formula; symmetry; functional; mean nearest-neighbour (NN) distance of nitrogen for a coordination number of 4 [Å]; mean nearest-neighbour (NN) distance of phosphorus for a coordination number of 4 [Å]
Al2GaInP3N; Pm, monoclinic; DFT-PBE; 2.144; 2.396